Computed values

With HISS, we obtain for the (001) face of Zn2WO4 (C2/c, #15) (t_film = 8.7 Å) (remark: doubtful: the cells may differ in a second way, such as a distortion that only some of them made, so their differences needn't come from the stated change) a computed lowest direct bandgap of 2.836 eV. With TASK, we obtain for Sr2OsH6 (Fm-3m, #225) a computed lowest direct bandgap of 3.591 eV. With DFT-HSE06, we obtain for the (010) face of MgHgZnS3 (Imm2, #44) (t_film = 6.0 Å) a computed lowest direct bandgap of 2.606 eV. Calculations on the (110) face of InGaNAs (Pmc21, #26) (t_film = 6.6 Å) with r2SCAN+D4 yield a computed lowest direct bandgap of 1.395 eV. With HSE06+D3, we obtain for a two-dimensional crystal of Mo2SSe2Te (Cm, #8) (4-layer slab) a computed lowest direct bandgap of 1.256 eV. Calculations on the (100) face of Ga2AlP3 (C2, #5) (t_film = 17.3 Å) with DFT (LDA) yield a computed lowest direct bandgap of 1.063 eV. Calculations on the (010) face of BeCdSe2 (Pmc21, #26) (t_film = 13.9 Å) with DFT-HSE06 yield a computed lowest direct bandgap of 2.656 eV. Calculations on Sr2AsCl (R-3m) with DFT-HSE06 yield a computed lowest direct bandgap of 2.050 eV. With DFT-HSE06, we obtain for the (001) face of K2UO4 (I4/mmm, #139) (t_film = 13.2 Å) a computed lowest direct bandgap of 4.153 eV. With HISS, we obtain for the (010) face of Bi2O3 (Pbcn, #60) (t_film = 5.2 Å) a computed lowest direct bandgap of 4.569 eV. Experiment gives bulk Bi2O3 (β, tetragonal, P-421c) a band gap of 2.58 eV. With HSE06+D3(BJ), we obtain for a sheet of HfPtSe2Te2 (Cm) (1 layer) a computed lowest direct bandgap of 1.175 eV. Calculations on Pd2SeS3 (Pc) with HISS yield a computed lowest direct bandgap of 2.008 eV. With DFT-HSE06, we obtain for the (11-20) face of RbLaS2 (R-3m, #166) (t_film = 6.4 Å) a computed lowest direct bandgap of 2.837 eV. With DFT-HSE06, we obtain for the (100) surface of ScTaO4 (Pmn21) (3.9 Å film) a computed lowest direct bandgap of 6.361 eV. Calculations on the (11-20) face of Ga5NP3As (R3m, #160) (t_film = 7.5 Å) with HISS yield a computed lowest direct bandgap of 2.299 eV. With HISS, we obtain for the (010) face of CaScAuTe3 (P21/m, #11) (t_film = 10.3 Å) a computed lowest direct bandgap of 1.031 eV. Calculations on the (110) face of HgZnSSe (P2221, #17) (t_film = 8.1 Å) with DFT-HSE06 yield a computed lowest direct bandgap of 2.187 eV. Calculations on Rb2CaBr4 (C2/m, #12) with HISS yield a computed lowest direct bandgap of 5.849 eV. Calculations on a two-dimensional crystal of AsSeCl (P21/m, #11) (2-layer slab) with HSE06+D3 yield a computed lowest direct bandgap of 1.758 eV. Calculations on the (100) surface of La5PAs4 (Immm) (8.6 Å film) with DFT-HSE06 yield a computed lowest direct bandgap of 0.472 eV. With TM, we obtain for the (11-20) face of RbPtO6I (P312, #149) (t_film = 5.2 Å) a computed lowest direct bandgap of 1.364 eV. With LAK, we obtain for NbCoTe2 (P3m1) a computed lowest direct bandgap of 0.908 eV. With DFT-HSE06, we obtain for the (100) face of Ag2H2F5 (Immm, #71) (t_film = 7.1 Å) a computed lowest direct bandgap of 1.159 eV. With HSE12s, we obtain for KAsSeO6 (P312) a computed lowest direct bandgap of 5.576 eV.